Calculated properties

Within r2SCAN on HSE06 geometries, Sc on Ga's site next to a vacancy of N in wurtzite GaN (P63mc) (charge -1, spin 1, about Cs symmetry, nucleus: Ga with 4 N at 1.92 to 1.95 Å, 5.42 Å from the atom with the most spin, mean of 2 alike) (remark: the ground state is unsure) is found to have a quadrupole coupling eQVzz/h of ⁶⁹Ga of -5.41 MHz and a net spin on the atom (in its Voronoi cell) of 0.011 electrons.